compound  case  method  remark  lowest-energy charge state with the Fermi level at the GaAs valence band edge [e]  stable charge state for the Fermi level at the GaAs conduction band minimum [e]
near-interface O vacancy in HfO2/GaAs(110)  0.8 Å into the amorphous HfO2 from interface 1, the upper (110) face of GaAs against HfO2, at a site bonded to 1 Ga + 2 Hf  HSE06 hybrid DFT  one site in one model; shallow levels aren't counted  0.00  -2